Computed values

WMo3N4 (P-3m1, No. 164) by PET-MAD-S 1.6 (machine-learned potential) → volume 10 Å³/atom